DFT results

Task: estimate the HSE06+D3(BJ) result for As3 Ga1 In2 (#156).
Answer: theoretical lowest direct band-gap energy E_dir 0.413 eV